Simulation summary

When In$_{2}$Sc$_{6}$N (Fm$\bar{3}$m) (+3% (111) biaxial strain, out-of-plane dimension fixed) is calculated with PBEsol, the calculated bandgap is 0.00 eV.

We ran evGW0@r2SCAN on AuCl$_{3}$ (P2$_{1}$/c) (P = 1 GPa) and found that its calculated bandgap is 3.32 eV.

We ran DD-r2SCANH on HfAc$_{2}$N$_{2}$S$_{2}$ (I4/mmm) and found that its calculated bandgap is 2.10 eV.

We ran HSE06 on Zn$_{6}$CuRuSr$_{2}$ (C2/m) (+1% equibiaxial strain in (001)) and found that its calculated bandgap is 0.00 eV.